Calculated properties

Within DFT-r2SCAN, Ga₂Hf₅Ru₄Sc in I4/mmm, No. 139 is found to have a formation energy per atom of -0.69 eV atom⁻¹.
A (100)-oriented film of GeMn₂SiY (about 8 Å thick) was studied in AM05, where its near-Fermi-level density of states (DOS, window half-width ≈ 0.2 eV) equals 0.702 states/eV per atom, its spin polarization ratio near the Fermi energy equals -20.74 % and its max. atomic spin moment m_s equals 2.889 μ_B.
A (100) slab of Cs₄O₄Rh in I4/m, No. 87 (4.3 Å film) was studied in DFT-HSE06 (remark: not the ground state), where its E_vac − E_VBM equals 2.83 eV.
A neutral Br-on-Cl antisite in a sheet of ZrBrCl (36-atom cell) was studied in r2SCAN+rVV10+SOC (remark: doubtful), where its E_vac − E_VBM equals 4.15 eV.
Within PET-MAD-S 1.6 (machine-learned potential), the point defect V_Se× (site 3 of 3) in La₈P₃Se₅ in R3̄m, No. 166 (32-atom cell, from the pure elements) is found to have a ΔE_f of 5.13 eV.
Within PET-OMat-S (machine-learned potential), a neutral Zn vacancy in ScZnIn2 in Cmcm (32-atom cell, from the pure elements) is found to have a ΔE_f of 0.49 eV.
Within HSE06+D3(BJ), a two-dimensional structure of Hf₃PtS₈ in P2/m, No. 10 (2 layers) is found to have a conduction band minimum below the vacuum level of 4.87 eV.
The point defect V_Pd× (site 3 of 4) in Nb₂Pd₉Y in I4/mmm, No. 139 (24-atom cell, from the pure elements) was studied in MACE-MPA-0 (machine-learned potential), where its ΔE_f equals 1.86 eV.
A (101̄0) slab of NiP₂W in P6₃/mmc, No. 194 (8.6 Å film) was studied in DFT-PBEsol, where its electron work function equals 5.06 eV.
NiTi₂W in P4/mmm, No. 123 was studied in r2SCAN+rVV10, where its near-Fermi-level density of states (DOS, window half-width ≈ 0.2 eV) equals 0.873 states/eV per atom and its mean magnitude of the group velocity on the Fermi surface equals 3.387 10⁵ m/s.
The point defect F_O in Cl₂Fr₄O in I4/mmm, No. 139 (1 in 5) was studied in r2SCAN+D3(BJ) (remark: doubtful: the moment doesn't fit the electron count, so bands are partly filled on this k-mesh), where its calculated widest band gap in the vicinity of the Fermi level equals 0.528 eV and its calculated HOMO-LUMO energy gap ΔE_HL equals 0.000 eV.
The point defect V_Te× (6-fold site) in Bi₂Sb₂Se₃Te₃ in C2/m, No. 12 (30-atom cell, from the pure elements) was studied in optB88-vdW (remark: doubtful: it includes the strain energy of another functional's geometry), where its ΔE_f equals 1.80 eV.